Simulation summary

| Compound | Space group | Method | Result |
|---|---|---|---|
| ZnNi$_2$O$_4$ | I4$_1$/amd, No. 141 | r2SCAN+U shifted to the HSE06 gap | refractive index at 589 nm (E ⊥ c) 3.22; n (E ∥ c, λ = 589 nm) 3.93 |
| La$_2$NiGe$_3$ | Fmmm, No. 69 | r²SCAN | reflectance (λ = 450 nm) 43 %; reflectance (λ = 550 nm) 48 %; reflectance (λ = 633 nm) 48 %; reflectance (λ = 650 nm) 48 % |
| Ba$_3$SrSb$_2$O$_9$ | P$\bar{3}$m1, No. 164 | r2SCAN shifted to the HSE06 gap | refractive index at 589 nm (E ⊥ c) 2.00; n (E ∥ c, λ = 589 nm) 2.01 |
| C$_{10}$H$_{10}$F$_6$N$_2$Ti | Ibam, No. 72 | r2SCAN+rVV10 | enthalpy of formation -0.92 eV atom⁻¹ |
| intermetallic NdCu2In | Fm-3m | r²SCAN | reflectance (λ = 450 nm) 45 %; reflectance (λ = 550 nm) 54 %; reflectance (λ = 633 nm) 50 %; reflectance (λ = 650 nm) 49 % |
| Ni2PtCu | Cmmm | r²SCAN | average Bader charge of Ni 0.20 e; average Bader charge of Pt -0.58 e; average Bader charge of Cu 0.17 e |
| Ni2VGe | P4/mmm | r²SCAN | local magnetic moment on Ni 0.58 μ_B; local magnetic moment on V 1.28 μ_B; local magnetic moment on Ge -0.03 μ_B |
| La2YScSb4 | P2/m | r2SCAN+rVV10 | C46 19.3 GPa |